transition-state theory on r²SCAN+rVV10 predicts that the reaction O-SiH(NMe2)2* + NH3 → O-Si(NH2)(NMe2)2* + H2 (co-reactant's ligand exchange; following O-H* + SiH(NMe2)3 → O-SiH(NMe2)2* + HNMe2; the grafted Si is bonded to one O of the surface) on α-cristobalite SiO2(101) with 4.9 single silanols per nm² (1.63 nm² cell) (remark: this method missed its lab check on barriers; a higher saddle may lie on the way) has a log10 k for the surface reaction of the adsorbed reactant (k in s⁻¹, 300 °C) of -1.7 and a log10 k for the surface reaction of the adsorbed reactant (k in s⁻¹, 400 °C) of 0.2.